First-principles data

| Crystal | Space group | Case | Functional | Remark | Result | expt. |
|---|---|---|---|---|---|---|
| MgCo2B2 | I4/mmm | (100) surface, 6.9 Å film | r²SCAN | - | surface energy 2.67 J/m2 | - |
| monoclinic CoPdY4 | C2/c | - | HSE | - | DOS within ~0.4 eV of EF 0.830 states/eV per atom | - |
| tetragonal Ba3Ge4Ir4 | I-42m | Co(Ir), 1 out of 12 | HSE | - | substitution energy 1.60 eV | - |
| monoclinic N5Sn2Ti3 | C2/m | (100)-oriented surface, 15.0 Å slab | GGA-PBEsol | - | vacuum work function 3.85 eV | - |
| Cu2O3 | Fdd2 | (010) surface, 8.9 Å film | GGA-PBEsol | - | surface energy 1.22 J/m2 | - |
| hexagonal In2N2Sr | P6_3/mmc | - | PET-MAD-S 1.6+D3(BJ) (machine-learned potential) | - | incompressibility 97 GPa | - |
| Zr4GaN3 | P63/mmc | neutral Zr vacancy (3-fold site), 48-atom cell, from the pure elements | HSE | doubtful: it includes the strain energy of another functional's geometry | E_form 3.73 eV | - |
| RbK2SbBr6 | R3 | - | HISS | - | calculated maximum gap around the Fermi energy 4.200 eV; calculated HOMO-LUMO gap 4.200 eV | - |
| Sc2MnMoO6 | R3 | - | r²SCAN | - | net magnetization 0.70 Bohr magnetons per atom | - |
| rhombohedral CdCl6Na2Sn | R3 | - | DD-RSH-CAM | - | calculated maximum gap around the Fermi energy 5.013 eV; calculated HOMO-LUMO gap 5.013 eV | - |
| monoclinic AuCoS2 | P2/c | (010)-oriented surface, 6.6 Å slab | GGA-PBEsol | - | calculated bandgap energy 0.00 eV | - |
| trigonal BaCa2P2 | P-3m1 | neutral V(Ca), 45-site supercell | r2SCAN+D3(BJ)-ATM | - | net spin magnetization integrated over the cell 2 μ_B; max. atomic spin moment ms 0.385 μ_B | - |
| Sr2Pd2In3 | C2/m | - | GGA-PBEsol | - | DOS within ~0.2 eV of EF 0.487 states/eV per atom; Voigt–Reuss–Hill shear modulus 25.94 GPa; modulus of elasticity (Hill average) 67.58 GPa; Poisson's ratio (Voigt–Reuss–Hill average) 0.302; polycrystalline P-wave velocity 3.586 km s⁻¹; transverse sound velocity vt of the polycrystalline aggregate 1.909 km s⁻¹ | - |
| GeS2 | Fdd2 | (010) surface, 9.4 Å film | vdW-DF3-opt2 | - | calculated bandgap energy 1.45 eV | bulk GeS2 (phase not stated): band gap = 3.4 eV |
| tetragonal AgCuIn2Se4 | I-42m | Sb(Se), 1 out of 16 | PET-OMat-S (machine-learned potential) | - | substitution energy 1.32 eV | - |
| tetragonal Hf2Pd9V | P4/mmm | - | GGA-PBEsol | - | DOS within ~0.4 eV of EF 0.448 states/eV per atom; spin polarisation of the electronic states near the Fermi level 80.84 %; max. atomic spin moment ms 1.559 μ_B | - |
| tetragonal Al3La2Pt4Si | P-4m2 | Ni(Pt) (site 1 of 3), 1 out of 16 | r²SCAN | - | substitution energy 1.53 eV | - |
| rhombohedral HgSe2Sn | R3m | neutral Sn(Hg), 28-atom host supercell, chemical potentials taken from the elemental phases | PET-MAD-S 1.6+D3(BJ) (machine-learned potential) | - | E_form -1.55 eV | - |
| TaV2 Laves phase | Fd-3m | Mn(V), 1 out of 16 | HSE | - | substitution energy 0.53 eV | - |
| monoclinic As3GaIn3P | Cm | (010)-oriented surface, 8.4 Å slab | HSE | - | E_vac − E_CBM 3.74 eV | - |
| Ba2CN2Br2 | C2/m | (010) surface, 4.6 Å film | DFT-LDA | - | E_vac − E_CBM 1.63 eV | - |
| trigonal PtSe8Sn2Ta | P3m1 | P(Se) (site 5 of 8), 1 out of 32 | DFT-LDA | - | DOS within ~0.4 eV of EF 0.287 states/eV per atom | - |
| Ca8PN4 | F-43m | C substituting for N, 6.25% C | DFT-LDA | doubtful: the average over energy may be far from the value at the Fermi level itself, and can even change the other way | DOS within ~0.4 eV of EF 0.243 states/eV per atom | - |
| hexagonal Co3Mo2Rh3 | P-6m2 | neutral Co(Mo) (site 2 of 2), 24-atom host supercell, chemical potentials taken from the elemental phases | r2SCAN+rVV10 | - | E_form 0.38 eV | - |